We ran ωB97M-V/SMD//B3LYP-D4 on the aqueous Sn(OH)$_{3}$-OSn(OH)$_{3}$ + HF reaction (Sn–O cleavage, SnO$_{2}$ cluster model) (with 2 extra explicit water molecules and 1 M etchant, route where the new group first attaches to the metal) (remark: this method missed its lab check; includes the metal's uptake of water; the metal may hold too few waters; forms with a further bridge, which can be much lower, were left out) and found that its Gibbs energy of the reactant complex relative to the separated reactants (25 °C) is -35.7 kJ/mol, its Gibbs energy of the first transition state relative to the separated reactants (Sn-F forms and H transfer, 25 °C) is -33.1 kJ/mol, its Gibbs energy of the intermediate relative to the separated reactants (with the bond whole and a new group other than water on the metal, 25 °C) is -98.5 kJ/mol, its Gibbs energy of the second transition state relative to the separated reactants (Sn-O breaks, 25 °C) is -55.2 kJ/mol and its Gibbs energy of the product complex relative to the separated reactants (25 °C) is -57.5 kJ/mol. When the reaction CH3(g) + H* → CH4(g) (abstraction by a radical) at a surface Si atom on hydrogen-covered (110) surface of silicon (calculated in a cell of 1.25 square nanometers) is calculated with HSE06-D3(BJ)//r2SCAN+rVV10 (remark: its k-points omit Γ, so the gap may be too wide), the theoretical gap of the thin slab with its surface states (before the step) is 2.51 eV, the highest occupied level of the slab (before the step, relative to vacuum) is -5.53 eV, the lowest unoccupied level of the slab (before the step, relative to vacuum) is -3.03 eV, the theoretical gap of the thin slab with its surface states (at the transition state) is 2.44 eV, the theoretical gap of the thin slab with its surface states (after the step, with any gaseous product gone) is 1.57 eV and the highest occupied level of the slab (after the step, with any gaseous product gone, relative to vacuum) is -5.27 eV. We ran PBEsol on wurtzite ZnO with Be on 25% of the cation sites ((0001) film at -3% biaxial strain, one quasi-random Zn36Be12O48 cell) (remark: the same calculation in r2SCAN+rVV10 missed its lab check) and found that its optical permittivity perpendicular to c is 4.27 and its optical permittivity along c is 4.50. When the initial uptake of MoO2Cl2 with no inhibitor on clean molybdenum (110) versus OH-terminated amorphous TiO$_{2}$ (4.1 OH/nm²) (precursor pressure of 10 Pa) is calculated with transition-state theory on r2SCAN+rVV10 (no better than guessing on published processes) (remark: this method missed its lab check on sticking probabilities; first steps on ideal surfaces, not a film's selectivity; one patch of a glass that a learned potential made; this approach missed its lab check on selectivity; uptake on Mo(110) may be too high; uptake on TiO2 may be too high), the log10 of the uptake rate on Mo(110) over that on TiO2 (250 °C) is 0.0, the log10 of the uptake rate on Mo(110) over that on TiO2 (400 °C) is 0.0 and the log10 of the uptake rate on Mo(110) over that on TiO2 (550 °C) is 0.1. When the etch step (*C)2SiH2 + H(g) → (*C)SiH3 + *C• (H• breaking the Si-C back bond, from the Si side; once the site has reacted with 1 H2) on (0001) face of 4H-SiC with one hydrogen atom bonded to every surface silicon atom (computational cell spanning 0.98 nm² in the surface plane) is calculated with rev-vdW-DF2//r2SCAN+rVV10 (remark: not checked against measurements; on the hexagonally stacked one of this polytype's two terraces; other bonds change too), the reaction energy (from the separated reactants to the product) is -0.37 eV. We ran scalar-relativistic r2SCAN on a free pair of neutral manganese and iridium atoms (most stable electronic state found, plus sign indicates excess positive charge on the Ir side) and found that its dipole moment (0.3 Å apart) is 0.44 D, its dipole moment (0.35 Å apart) is 0.27 D, its dipole moment (0.4 Å apart) is -2.10 D, its dipole moment (0.45 Å apart) is -1.47 D, its dipole moment (0.5 Å apart) is -1.02 D and its dipole moment (0.6 Å apart) is 1.07 D. We ran transition-state theory on optB88-vdW//r2SCAN+rVV10 on the reaction HfCl4 → HfCl3* + Cl* at a full inhibitor layer of (dimethylamino)trimethylsilane (bound by SiMe3(NMe2) + H* → SiC3H9* + C2H7N; 2.5 per nm²), less one molecule per cell, on amorphous HfO2 with 6.7 OH per nm² (1.19 nm² cell, gas at 10 Pa) (remark: not checked against measurements; an unconfirmed saddle; one patch of a glass that a learned potential made; with estimated vibrations) and found that its Arrhenius activation energy of the reaction from the adsorbed state (250 °C) is 1.03 eV, its log10 of the rate constant of the reaction from the adsorbed state in s⁻¹ (250 °C) is 2.7 and its log10 of the forward rate per site in s⁻¹, ignoring the reverse reaction (250 °C) is 2.7. We ran r2SCAN+rVV10//rev-vdW-DF2 on *C$_{6}$H$_{6}$ + *O → *cyclo[CCHCHCHCHCH] + *OH on the (0001) facet of Ru (remark: the same calculation in rev-vdW-DF2 missed its lab check) and found that its activation barrier from the separately adsorbed reactants is 1.99 eV. We ran LC-ωPBE-D3(BJ)/SMD//B3LYP-D4 on Si-N bond breaking by H2O (H$_{3}$PO$_{4}$-assisted, aqueous, Si3N4 cluster model Si(NH$_{2}$)$_{2}$(OH)-NH$_{2}$) (1 M etchant, 3 more waters treated explicitly, associative channel) (remark: this method missed its lab check) and found that its Gibbs energy of the reactant complex relative to the separated reactants (25 °C) is -17.7 kJ/mol, its Gibbs energy of the first transition state relative to the separated reactants (Si-O forms, 25 °C) is 4.1 kJ/mol, its Gibbs energy of the first intermediate relative to the separated reactants (adduct, 25 °C) is -18.0 kJ/mol, its Gibbs energy of the second intermediate relative to the separated reactants (adduct, 25 °C) is -77.0 kJ/mol, its Gibbs energy of the third transition state relative to the separated reactants (Si-N breaks, 25 °C) is -37.4 kJ/mol and its Gibbs energy of the product complex relative to the separated reactants (25 °C) is -121.6 kJ/mol. When cyclo[CH2CH2CH2CHCHCH] adsorbed on Cu(111) is calculated with rev-vdW-DF2, the shortest bond from adsorbate C to surface Cu is 2.13 Å and the longest C-C bond length within the adsorbate is 1.53 Å. We ran PBEsol on Pca2₁ ZrO$_{2}$ with 3.12% Ca on cation sites, compensated by vacancies on 1.56% of O sites ((111)-oriented film at +1% biaxial strain, single Zr$_{31}$CaO$_{63}$ special quasirandom structure, lowest unconstrained polarization-switching path found for 32 formula units) (remark: not checked against measurements) and found that its switching barrier is 21.2 meV per formula unit. We ran rev-vdW-DF2 on the ZrCl$_{4}$ adsorption complex on clean Ir(111) (molecular adsorption, coverage 0.98 nm⁻²) and found that its shortest bond from adsorbate Zr to surface Ir is 2.54 Å. We ran harmonic transition-state theory on rev-vdW-DF2 on the Pt(CH$_{3}$)$_{2}$* + O* → Pt(CH$_{2}$)(CH$_{3}$)* + OH* step on the (111) surface of Pt (remark: this method missed its lab check on barriers) and found that its log10 of the forward rate constant in s⁻¹ (200 °C, per site at unit coverages) is 1.4, its log10 of the forward rate constant in s⁻¹ (300 °C, per site at unit coverages) is 3.2, its log10 of the forward rate constant in s⁻¹ (400 °C, per site at unit coverages) is 4.5 and its log10 of the backward rate constant in s⁻¹ (300 °C, per site at unit coverages) is 1.6. When helium diffusing interstitially in W (space group Im$\bar{3}$m) (helium pressure of 1 bar, dilute limit assumed, ignoring compound formation) is calculated with PBEsol + harmonic transition-state theory on rescaled r2SCAN geometries and vibrations (remark: not checked against measurements; rough, as the barrier is comparable to kT), the log10 of the permeability in atoms/(m s) (100 °C) is -68.4, the log10 of the permeability in atoms/(m s) (400 °C) is -30.7 and the log10 of the permeability in atoms/(m s) (800 °C) is -13.2. We ran LAK ΔSCF on r2SCAN geometries on an O atom (neighbours Ga at 1.86 Å (which has 5 O), In at 2.09 Å (5 O), In at 2.12 Å (5 O); 3.39 Å from the defect) at an O vacancy holding one H (charge -1; as H on metal; the missing O was bonded to 3 In and 1 Zn; nearest metals Zn at 1.6 Å, In at 2.0 Å, In at 2.3 Å, In at 2.5 Å and Ga at 3.6 Å) in glassy InGaZnO$_{4}$ (remark: not checked against measurements; a learned potential made the glass; metals trap two of the electrons, and in HSE06 such forms are almost never as stable as charge +1; without the cell's charged background, about 0.2 eV higher per unit of positive charge) and found that its core-level O 1s binding-energy shift (relative to its element's mean in the defect-free film) is -0.40 eV. We ran LDA on r2SCAN+rVV10 geometries on B in place of Al at the 180° domain wall on (10-10) in wurtzite AlN (the zigzag inversion boundary IDB*, at +4% biaxial strain across the polar axis, charge 0, one defect per 94 Å² of wall) (remark: not checked against measurements) and found that its binding energy to the wall (positive if they attract) is 0.063 eV and its size of its energy difference between the two domains is 0.000 eV. We ran r2SCAN+rVV10 on polar orthorhombic (Pca21) HfO2 with Y on 12.5% of the cation sites and compensating vacancies on 3.12% of the O sites ((111) film at +2% biaxial strain, one quasi-random Hf28Y4O62 cell, single domain, axis 1 the long one and 3 along the polarization as counted from fluorite) and found that its clamped-ion elastic constant C33 is 421 GPa. When beta-LiAl (space group Fd-3m) (r2SCAN structure) is calculated with PBEsol, the ballistic conductance per area (across the (001) plane) is 0.245 ×10¹⁵ S/m², the ballistic conductance per area (across the (110) plane) is 0.244 ×10¹⁵ S/m² and the ballistic conductance per area (across the (111) plane) is 0.238 ×10¹⁵ S/m². We ran rev-vdW-DF2 on SiH$_{2}$Cl_ads on molybdenum (111) (remark: this method missed its lab check) and found that its formation energy (against SiH4(g), HCl(g) and H2(g)) is -3.64 eV. We ran r2SCAN+rVV10 on the reaction B-N + NH3 → B-NH2 + H-N of one molecule with one B-N bond in SiBCN glass (H atomic fraction 8%, model stoichiometry Si$_{28}$B$_{24}$N$_{54}$C$_{8}$H$_{10}$) (at one 1.46 Å bond picked for a low transition state, with the attacked B bonded to 1 N and 2 C, and the leaving N to 1 B and 2 Si at angles of 98° and 130° to the bond, with the molecule beside it, before it reacts) (remark: the glass is a bond-switching model) and found that its distance from the attacked B to the leaving N is 1.51 Å, its distance from the attacked B to the molecule's N is 1.60 Å, its distance from the molecule's N to the transferred H is 1.02 Å and its distance from the leaving N to the transferred H is 2.30 Å. We ran binary-encounter-Bethe (BEB) theory on Hartree-Fock orbitals with an ωB97M-V threshold on gaseous CH2=CF (name: 1-fluorovinyl radical) (remark: not checked against measurements; its ionization threshold is unsure) and found that its total electron-impact ionization cross section at 12 eV is 0.135 Å², its total electron-impact ionization cross section at 15 eV is 0.525 Å², its total electron-impact ionization cross section at 20 eV is 1.26 Å², its total electron-impact ionization cross section at 30 eV is 2.80 Å², its total electron-impact ionization cross section at 50 eV is 4.35 Å² and its total electron-impact ionization cross section at 70 eV is 4.86 Å². We ran scalar-relativistic r2SCAN on a free pair of neutral vanadium and chromium atoms (lowest unrestricted SCF solution located) and found that its net number of unpaired spins (0.6 Å apart) is 1, its net number of unpaired spins (0.7 Å apart) is 1, its net number of unpaired spins (0.8 Å apart) is 1, its net number of unpaired spins (0.9 Å apart) is 1, its net number of unpaired spins (1 Å apart) is 1 and its net number of unpaired spins (1.1 Å apart) is 1. We ran harmonic transition-state theory on rev-vdW-DF2 on the reaction Pt(MeCp)(CH3)2* → Pt(CH3)2* + (MeCp)* on Si-terminated PtSi(011) (axes b < a < c) (remark: this method missed its lab check on barriers; the barrier may be far too high, as the path may not begin at the reactant's lowest pose) and found that its log10 of the forward rate constant in s⁻¹ (200 °C) is 6.2, its log10 of the forward rate constant in s⁻¹ (300 °C) is 7.4 and its log10 of the forward rate constant in s⁻¹ (400 °C) is 8.2. When the 3C polytype of SiC (F-43m) with bismuth substituting for 3.12% of the silicon at a dopant density of 1.5×10²¹ cm⁻³ (periodic charge-neutral doping, pristine r2SCAN lattice constants, SOC not included) is calculated with LAK on r2SCAN geometries (remark: the same calculation in HSE06 missed its lab check), the Fermi level above the valence band edge is 2.714 eV, the optical effective mass of the electrons is 0.384 m_e and the unscreened plasma energy is 2.33 eV. We ran binary-encounter-Bethe (BEB) theory on Hartree-Fock orbitals with an ωB97M-V threshold on gaseous Hf(NMe2)3(OH) (name: tris(dimethylamido)(hydroxo)hafnium) (remark: not checked against measurements; Hartree-Fock's electronic state may differ from DFT's) and found that its peak total electron-impact ionization cross section is 29.1 Å² and its electron energy at the peak of the ionization cross section is 78 eV. We ran HSE06-D3(BJ)//r2SCAN+rVV10 on the etch step *Al + *OH + HF(g) + NH3(g) → *Al-F + H2O(g) + NH3(g) (HF turning OH into H2O, with NH3 as the proton's relay) on AlN(0001), with OH on three in four of the top Al atoms and H2O on the rest (1.00 nm² cell) (remark: not checked against measurements; a barrierless path may exist; a higher saddle may lie on the way; other bonds change too; the polar slab has an unscreened field; the saddle covers only a later part of the step; the surface is metastable, as it has a lower form) and found that its activation barrier (from the start of the path) is 0.77 eV and its transition-state energy (relative to the separated reactants) is -0.87 eV. When nitrogen in an interstitial position (N$_\text{i}$) in cubic diamond (C) is calculated with DD-RSH-CAM (remark: a lower state may be missing; this method missed its lab check), the highest stable charge is 1 e and the lowest stable charge is -1 e. We ran transition-state theory on rev-vdW-DF2//r2SCAN+rVV10 on the reaction MoO2Cl2 → MoO2Cl* + Cl* at a full inhibitor layer of aniline (bound by aniline → C6H6N* + ½ H2; 2.0 per nm²) on bare Co(0001) (1.47 nm² cell, gas at 10 Pa) (remark: not checked against measurements; a higher saddle may lie on the way; from a constrained structure, not a true saddle; the inhibitors move aside, over an unknown barrier; with estimated vibrations) and found that its log10 of the reverse rate constant in s⁻¹ (400 °C) is 11.3 and its log10 of the forward rate per site in s⁻¹, ignoring the reverse reaction (400 °C) is 4.2. When the reaction O-H* + SiCl4 → O-SiCl3* + HCl on methylated amorphous SiO$_{2}$ as a model for SiOCH, with 2.8 Si–CH$_{3}$ nm⁻² and 1.4 OH nm⁻² (cell footprint 1.45 nm²) is calculated with optB88-vdW//r2SCAN+rVV10 (remark: not checked against measurements; one patch of a glass that a learned potential made; the slab may have a lower form), the reaction energy (from the separated reactants to the adsorbed products) is -0.92 eV, the reaction energy (from the separated reactants to the separated products) is -0.60 eV and the desorption energy of the gaseous product is 0.32 eV. When an aluminum self-interstitial (Al$_\text{i}$) in Al$_{2}$Pt (space group Fm$\bar{3}$m) is calculated with LAK + defect scattering theory (remark: not checked against measurements), the residual resistivity in the dilute limit is 2.96 μΩ cm per at.%. When an O atom (bonded to 3 Zn; to 4 Zn without the defect; 2.82 Å from the defect) at an O vacancy holding one H (charge +1; as H on metal; the missing O was bonded to 4 Zn; nearest metals Zn at 1.8 Å, Zn at 1.8 Å, Zn at 2.4 Å, Zn at 2.9 Å and Zn at 3.1 Å) in amorphous In-Zn oxide (In:Zn = 1:5) is calculated with HSE06 on r2SCAN geometries (remark: such values missed their lab check; a learned potential made the glass), the quadrupole coupling C_Q of ¹⁷O is -2.61 MHz. When the gas-phase dissociation Co(CO)2(NO)(NCMe) → Co(CO)2(NO) + MeCN (NCMe: acetonitrile) is calculated with r2SCAN-D4//ωB97X-D3(BJ) (remark: not checked against measurements), the bond dissociation energy at 0 K is 1.17 eV.